First-principles data

According to HSE06, a complex of an Al dopant on a Hf site and a W dopant on a Hf site in hafnium zirconium oxide (HfZrO₄) (space group #7) (polar orthorhombic phase, Hf and Zr in alternate (001) planes, charge -2, spin 3/2, about C1 symmetry, nucleus: Zr with 7 O at 2.05 to 2.29 Å, 3.42 Å from the atom with the most spin) has an integrated spin magnetization in the atom's Voronoi volume of 0.013 electrons, a s-projected spin magnetization within the atom's PAW sphere of 0.003 electrons and a d-projected spin magnetization within the atom's PAW sphere of 0.009 electrons.
According to r2SCAN on HSE06 geometries, an Ag dopant on a Hf site in m-HfO₂ (charge 0, spin 1/2, about C1 symmetry, nucleus: Hf with 7 O at 2.04 to 2.26 Å, 2.1 Å from the atom with the most spin) has an integrated spin magnetization in the atom's Voronoi volume of -0.008 electrons.
At the r2SCAN on HSE06 geometries level, a complex of a Si dopant on an As site and an As-site vacancy in zinc-blende GaAs (charge +1, spin 1/2, about Cs symmetry, nucleus: Ga with 1 Si at 2.35 Å and 2 As at 2.42 Å, 4.32 Å from the atom with the most spin) (remark: this charge is never the stable one) shows an integrated spin magnetization in the atom's Voronoi volume of 0.073 electrons.
According to HSE06, a complex of a Be dopant on a Si site and a Sc dopant on a Si site in 4H-SiC (space group #186) (4H polytype, charge 0, spin 1/2, on the quasi-cubic site of Si and the quasi-cubic site of Si, about C1 symmetry, nucleus: Si with 4 C at 1.85 to 1.90 Å, 4.01 Å from the atom with the most spin, mean of 2 alike) has an integrated spin magnetization in the atom's Voronoi volume of 0.007 electrons, a s-projected spin magnetization within the atom's PAW sphere of 0.002 electrons and a site-projected net spin of p character (PAW sphere) of 0.004 electrons.
At the DD-PBE0 on HSE06 geometries level, a complex of a N self-interstitial and a N self-interstitial in wurtzite AlN (charge -1, spin 1/2, about C1 symmetry, nucleus: Al with 5 N at 1.90 to 2.00 Å, 1.91 Å from the atom with the most spin) shows an integrated spin magnetization in the atom's Voronoi volume of 0.008 electrons.
According to HSE06, a complex of Au on a lattice site and Sb on a lattice site in c-Si (charge 0, spin 1, about C3v symmetry, nucleus: Au with 3 Si at 2.39 to 2.40 Å and 1 Sb at 2.62 Å, part of the defect and with the most spin) (remark: the ground state is unsure) has an integrated spin magnetization in the atom's Voronoi volume of 0.366 electrons, a s-projected spin magnetization within the atom's PAW sphere of -0.008 electrons, a site-projected net spin of p character (PAW sphere) of 0.178 electrons and a d-projected spin magnetization within the atom's PAW sphere of 0.070 electrons.